First-principles data

Compound	Case	Theory	Interatomic distance R(H-Br) of the incipient bond [angstrom]	Mayer's bond order for the nascent hydrogen-bromine bond
gas-phase protonolysis TS for Ti(CH₃O)Br₃ + CH₃OH → Ti(CH₃O)₂Br₂ + HBr	on the singlet potential energy surface	ωB97X-D3(BJ)	1.61	0.64